- HfSTe (P3m1): DFT-LDA V/N 24 A^3/atom